Calculated properties

* Mo (space group Im$\bar{3}$m), decohesion at a (100) layer of vanadium atoms substituting for molybdenum, vanadium sheet concentration 2.52/nm², equivalent to 1 in every 4 primitive planar cells, neutral supercell, split at an interlayer distance of 1.58 Å: r2SCAN+rVV10 on r2SCAN geometries (remark: not checked against measurements; r2SCAN probably overstates the clean faces' magnetism) change in work of separation per V solute atom vs. the undoped crystal, without surface relaxation -0.46 eV, ideal cleavage strength (rigid separation, estimated at the opening where the r2SCAN stress peaks) 45.0 GPa, relative change in maximum cleavage stress with respect to the pristine crystal, estimated at the separation where the r²SCAN traction peaks 0.8 %